Computed values

formula	symmetry	functional	result
α-Li3BO3	-	DFT-r2SCAN	2p-projected electron count per B site in the occupied bands 1.1; B 2p-band center vs. VBM (occupied states) -4.09 eV; 2p-projected electron count per O site in the occupied bands 5.2; O 2p-band center vs. VBM (occupied states) -2.34 eV
C16H8F6O2	P21/c, monoclinic	r2SCAN+rVV10	2p-projected electron count per C site in the occupied bands 2.6; C 2p-band center vs. VBM (occupied states) -5.54 eV; 1s-projected electron count per H site in the occupied bands 0.6; H 1s-band center vs. VBM (occupied states) -6.74 eV; 2p-projected electron count per O site in the occupied bands 4.6; O 2p-band center vs. VBM (occupied states) -5.82 eV
TbV4Fe8	I4/mmm, tetragonal	DFT-r2SCAN	5d-projected electron count per Tb site in the occupied bands 2.5; occupied Tb 5d band center relative to the Fermi level -2.39 eV; 3d-projected electron count per V site in the occupied bands 3.9; occupied V 3d band center relative to the Fermi level -2.11 eV; 3d-projected electron count per Fe site in the occupied bands 6.8; occupied Fe 3d band center relative to the Fermi level -2.63 eV
Rb2NaTiOF5	I4mm, tetragonal	DFT-r2SCAN	2p-projected electron count per F site in the occupied bands 5.7; F 2p-band center vs. VBM (occupied states) -2.41 eV
BaAgBi	P63/mmc	r2SCAN+rVV10	5p-projected electron count per Ba site in the occupied bands 6.0; occupied Ba 5p band center relative to the Fermi level -14.25 eV; 4d-projected electron count per Ag site in the occupied bands 9.9; occupied Ag 4d band center relative to the Fermi level -5.17 eV; 6s-projected electron count per Bi site in the occupied bands 1.8; occupied Bi 6s band center relative to the Fermi level -10.99 eV
Rb4AsH	C2/c, monoclinic	r2SCAN+rVV10	4p-projected electron count per Rb site in the occupied bands 6.0; Rb 4p-band center vs. VBM (occupied states) -12.32 eV; 4s-projected electron count per As site in the occupied bands 1.8; As 4s-band center vs. VBM (occupied states) -8.46 eV; 4p-projected electron count per As site in the occupied bands 4.7; As 4p-band center vs. VBM (occupied states) -0.35 eV
manganostibite (Mn7SbO8(AsO4))	-	r2SCAN+U	4s-projected electron count per As site in the occupied bands 0.5; As 4s-band center vs. VBM (occupied states) -11.03 eV; 4p-projected electron count per As site in the occupied bands 1.2; As 4p-band center vs. VBM (occupied states) -7.35 eV; 2p-projected electron count per O site in the occupied bands 5.2; O 2p-band center vs. VBM (occupied states) -4.47 eV
Cs3Re2OF10	I4/mmm, tetragonal	DFT-r2SCAN	2p-projected electron count per F site in the occupied bands 5.6; F 2p-band center vs. VBM (occupied states) -5.20 eV
Tl2Ag2NpS4	C2/m, monoclinic	DFT-r2SCAN	6s-projected electron count per Tl site in the occupied bands 1.9; Tl 6s-band center vs. VBM (occupied states) -4.66 eV; 6p-projected electron count per Tl site in the occupied bands 0.9; 4d-projected electron count per Ag site in the occupied bands 9.7; Ag 4d-band center vs. VBM (occupied states) -3.85 eV; 6d-projected electron count per Np site in the occupied bands 2.3
Ti2SiAs3	P-4m2, tetragonal	DFT-r2SCAN	3d-projected electron count per Ti site in the occupied bands 3.0; occupied Ti 3d band center relative to the Fermi level -2.13 eV; 3p-projected electron count per Si site in the occupied bands 2.8; 4s-projected electron count per As site in the occupied bands 1.6; occupied As 4s band center relative to the Fermi level -11.26 eV; 4p-projected electron count per As site in the occupied bands 3.6
La3Ir4Si4	Immm, orthorhombic	DFT-r2SCAN	3p-projected electron count per Si site in the occupied bands 2.8; occupied Si 3p band center relative to the Fermi level -3.71 eV
RhPdBi	P4/nmm	DFT-r2SCAN	4d-projected electron count per Rh site in the occupied bands 8.4; occupied Rh 4d band center relative to the Fermi level -2.18 eV; 4d-projected electron count per Pd site in the occupied bands 9.4; occupied Pd 4d band center relative to the Fermi level -2.44 eV; 6s-projected electron count per Bi site in the occupied bands 1.7; occupied Bi 6s band center relative to the Fermi level -11.36 eV
LaSc2Al	P4/mmm, tetragonal	DFT-r2SCAN	3p-projected electron count per Al site in the occupied bands 2.5; occupied Al 3p band center relative to the Fermi level -2.29 eV
YPd6Al	P4/mmm, tetragonal	DFT-r2SCAN	4d-projected electron count per Y site in the occupied bands 2.0; occupied Y 4d band center relative to the Fermi level -2.60 eV; 4d-projected electron count per Pd site in the occupied bands 9.3; occupied Pd 4d band center relative to the Fermi level -2.65 eV; 3p-projected electron count per Al site in the occupied bands 1.8; occupied Al 3p band center relative to the Fermi level -3.95 eV
CdBeSe2	Cm, monoclinic	DFT-r2SCAN	4d-projected electron count per Cd site in the occupied bands 10; Cd 4d-band center vs. VBM (occupied states) -8.15 eV; 4p-projected electron count per Se site in the occupied bands 4.8; Se 4p-band center vs. VBM (occupied states) -2.55 eV
palladseite (Pd17Se15)	-	DFT-r2SCAN	4d-projected electron count per Pd site in the occupied bands 9.1; occupied Pd 4d band center relative to the Fermi level -2.91 eV; 4p-projected electron count per Se site in the occupied bands 4.3; occupied Se 4p band center relative to the Fermi level -4.16 eV